A Mo atom (bonded to 2 O and 2 Cl, and to O of the surface) of intact adsorbed MoO2Cl2 on hydroxylated anatase TiO₂(001) surface (4.7 terminal OH/nm²) (adsorption density 0.78 nm⁻²) was studied in r²SCAN on r²SCAN+rVV10 geometries (remark: the real surface's full reconstruction is left out), where its Bader charge of Mo (ground state) equals 2.57 e.
Within r2SCAN, an extra Mo atom in amorphous ZrSiO4 (charge +3, mean over cells' lowest sites) (remark: a learned potential made the glass) is found to have a Bader charge of Mo of 1.94 e and a net spin moment of 3 μB.
Within r²SCAN on r²SCAN+rVV10 geometries, a surface Mo atom (bonded to 10 Mo, and to 2 C of the adsorbate; level with the adsorbate-free surface's top heavy atom) beside intact adsorbed CoCp2 on adsorbate-free Mo(110) (adsorption density 0.89 nm⁻²) (remark: partly dissociated, with a bond stretched by over 18%) is found to have a Bader charge of Mo (ground state) of 0.22 e and a Bader charge of Mo (with the core hole, counting its charge) of -0.23 e.
an extra Mo atom in amorphous GeSe (charge +5, mean over cells' lowest sites) was studied in r2SCAN (remark: a learned potential made the glass), where its Bader charge of Mo equals 1.08 e and its net spin moment equals 1 μB.
interstitial Mo in amorphous GeO₂ (charge q = 0, average of all cells) was studied in r2SCAN (remark: a learned potential made the glass; a saddle is unconfirmed), where its Bader charge of Mo (at the transition state of migration) equals 2.19 e and its net spin moment (at the transition state of migration) equals 2 μB.